Calculated properties

| compound | symmetry | system | theory | remark | result |
|---|---|---|---|---|---|
| W2SSe3 | - | nanosheet, uniaxially strained in-plane by +1.6%, normal to a shortest lattice vector, remaining dimensions unchanged | Stillinger-Weber (force field) | - | energy relative to the unstrained cell 3.114 meV/atom; uniaxial stress, positive in tension 2.012 N/m |
| orthorhombic In5P4As | Imm2 | ε = +3% along [010], all other strain components zero | PBE+D4 | - | energy relative to the unstrained cell 7.915 meV/atom; uniaxial stress, positive in tension 3.076 GPa |
| marcasite-type OsAs2 | - | +0.5% (010) biaxial strain | MACE-MPA-0 (machine-learned potential) | - | energy relative to the unstrained cell 1.030 meV/atom; mean in-plane stress, positive in tension 1.905 GPa |
| InGaAl3P5 | Imm2 | +1.2% biaxial strain in the (010) plane | GFN1-xTB (tight binding) | - | energy relative to the unstrained cell 2.717 meV/atom; mean in-plane stress, positive in tension 1.600 GPa |
| trigonal AlInScN3 | P3m1 | -2.25% (10-10) biaxial strain | MACE-MPA-0 (machine-learned potential) | - | energy relative to the unstrained cell 14.54 meV/atom; mean in-plane stress, positive in tension -9.782 GPa |
| monoclinic AlScN2 | C2/m | -0.8% (010) biaxial strain | CHGNet 0.3.0 (machine-learned potential) | - | energy relative to the unstrained cell 1.498 meV/atom; mean in-plane stress, positive in tension -3.014 GPa |
| orthorhombic CdSb (cadmium monoantimonide) | Pbca | -0.75% (001) biaxial strain | PBE+D3 | - | energy relative to the unstrained cell 0.805 meV/atom; mean in-plane stress, positive in tension -0.598 GPa |
| ScSbO4 | Cmmm | +1.8% shear strain between [001] and [010] | PET-OMat-S (machine-learned potential) | - | energy relative to the unstrained cell 0.905 meV/atom; shear stress 1.311 GPa |
| cubic Ge5SiN8 | F-43m | uniaxial strain ε = +4.5% along [111] | GGA-PBEsol | - | energy relative to the unstrained cell 30.81 meV/atom; uniaxial stress, positive in tension 22.22 GPa |
| trigonal Bi2AlGa | P3m1 | uniaxial strain ε = -0.8% along [0001] | GGA-PBEsol | - | energy relative to the unstrained cell 0.509 meV/atom; uniaxial stress, positive in tension -0.622 GPa |
| rhombohedral AlIn6Sb7 | R3 | -1.2% (0001) biaxial strain | GGA-PBE | - | energy relative to the unstrained cell 2.631 meV/atom; mean in-plane stress, positive in tension -1.021 GPa |
| trigonal PtS2 (platinum(IV) sulfide) | P-3m1 | under biaxial strain of +1.6% in the (0001) plane, other dimensions fixed | PBE+D3(BJ) | - | energy relative to the unstrained cell 7.967 meV/atom; mean in-plane stress, positive in tension 4.455 GPa |
| trigonal In4Te2SeS | P3m1 | uniaxial strain ε = +0.5% along [11-20] | PBE+D3 | - | energy relative to the unstrained cell 0.097 meV/atom; uniaxial stress, positive in tension 0.211 GPa |
| WSe3 | P4/ncc | -0.5% biaxial strain in the (001) plane | PET-MAD-S 1.6+D3(BJ) (machine-learned potential) | doubtful: it relaxed to a cell whose proportions differ from the given one's by over 8% | energy relative to the unstrained cell 0.621 meV/atom; mean in-plane stress, positive in tension -0.739 GPa |
| Ga2NAs | R3m | +2.25% shear strain between [11-20] and [0001] | MACE-MPA-0 (machine-learned potential) | - | energy relative to the unstrained cell 0.868 meV/atom; shear stress 0.712 GPa |
| orthorhombic ZrSi2O6 | C222 | +1.2% (001) biaxial strain | r²SCAN | - | energy relative to the unstrained cell 1.419 meV/atom; mean in-plane stress, positive in tension 1.228 GPa |
| monoclinic CuAuNa4P2 | C2/m | under biaxial strain of +3% in the (100) plane, other dimensions fixed | SevenNet-0 (machine-learned potential) | - | energy relative to the unstrained cell 8.274 meV/atom; mean in-plane stress, positive in tension 1.931 GPa |
| trigonal ZnMgO2 | P3m1 | +1.5% (11-20) biaxial strain | GGA-PBE | - | energy relative to the unstrained cell 3.035 meV/atom; mean in-plane stress, positive in tension 2.726 GPa |
| monoclinic V2Ti2CN | C2/m | +0.5% (001) biaxial strain | PET-OMAD-S (machine-learned potential) | - | energy relative to the unstrained cell 0.820 meV/atom; mean in-plane stress, positive in tension 2.370 GPa |
| orthorhombic NiFe3B2 | Cmcm | +1% (001) biaxial strain | PET-OMat-S (machine-learned potential) | - | energy relative to the unstrained cell 2.283 meV/atom; mean in-plane stress, positive in tension 4.040 GPa |
| monoclinic MoW2Si4Ge2 | C2 | under biaxial strain of -3.6% in the (001) plane, other dimensions fixed | GGA-PBE | - | energy relative to the unstrained cell 59.12 meV/atom; mean in-plane stress, positive in tension -20.36 GPa |
| 4H-carborundum | - | +4.5% (0001) biaxial strain | AM05 | - | energy relative to the unstrained cell 70.08 meV/atom; mean in-plane stress, positive in tension 22.31 GPa |
| tetragonal K2PdCl4 (potassium palladium(II) chloride) | P4/mmm | +0.75% (001) biaxial strain | PET-OMAD-S+D3(BJ) (machine-learned potential) | - | energy relative to the unstrained cell 0.334 meV/atom; mean in-plane stress, positive in tension 0.262 GPa |
| orthorhombic Sn8CoLu4 | Pmm2 | under biaxial strain of +1% in the (001) plane, other dimensions fixed | MACE-MPA-0 (machine-learned potential) | - | energy relative to the unstrained cell 2.241 meV/atom; mean in-plane stress, positive in tension 1.452 GPa |